{"formula": "InP", "case": "interstitial carbon atom, in the most stable geometry along its diffusion pathway", "xc": "DFT-r2SCAN", "remark": "this method missed its lab check", "relaxation volume (charge 0) [Å³]": 15.7}